Calculated properties

Formula & Symmetry & Method & Calculated band gap Eg [eV] \\
\hline
AuAsS₂ & P-1, triclinic & GW (G0W0 from HSE06) & 1.27 \\